Calculated properties

TaPb2AlO6 (Fm-3m)
functional: MACE-MPA-0 (machine-learned potential)
volume: 13 Å³ per atom